Simulation summary

According to TM, MgGa2GeN4 [I-42m] has an electron effective mass of 0.19 m_0.